DFT results

formula & space group & method & unit-cell edge length a [Å] & cell length b [Å] & unit-cell parameter c [Å] \\
\hline
TaNbWCo9 & Amm2 & DFT (r2SCAN) & 3.585 & 5.071 & 15.22 \\